DFT results

rhombohedral Pt2Sr3Sb2I (No. 166)
functional: r2SCAN+rVV10
ΔHf: -1.29 eV per atom

monoclinic TaLi2CsSi4O12 (No. 5)
functional: DFT (r2SCAN)
ΔHf: -2.92 eV per atom